Calculated properties

When the Si adatom on Si-terminated CsCl-type RuSi(111) (ideal cut, lowest-energy termination) is calculated with PBEsol (remark: the same calculation in r2SCAN missed its lab check on pure metals' adatoms; this ideal face wouldn't be stable in equilibrium), the energy barrier to migration is 1.01 eV.

When an O atom (bonded to 2 In and 2 Zn; to 1 In and 3 Zn without the defect; 1.76 Å from the defect) at an O vacancy (charge +2; the missing O was bonded to 2 In and 2 Zn; nearest metals In at 2.0 Å, Zn at 2.3 Å, Zn at 2.3 Å, In at 3.0 Å and Zn at 3.4 Å) in amorphous mixed oxide of indium, gallium and zinc in the atomic proportions 3:1:1 is calculated with r2SCAN (remark: such values missed their lab check; a learned potential made the glass; includes a lasting rearrangement of the glass), the ¹⁷O quadrupole coupling C_Q (eQV_zz/h) is 0.65 MHz and the EFG tensor asymmetry is 0.69.

When an isolated Rh atom on suspended defect-free single-layer h-BN, strained 6% biaxially in tension (where it lands, in a periodic sheet of 72 atoms) is calculated with HSE06+rVV10 on r2SCAN+rVV10 geometries, the E_HOMO − E_vac (atom side) is -5.28 eV and the lowest unoccupied molecular orbital (LUMO) energy with respect to the vacuum on the atom's side of the sheet is -2.61 eV.

When the reaction SiClI* → SiI* + Cl* on Si-terminated PtSi(011) (axes b < a < c) is calculated with r2SCAN+rVV10//rev-vdW-DF2 (remark: not checked against measurements), the reaction energy for separately adsorbed reactants and products is -0.64 eV.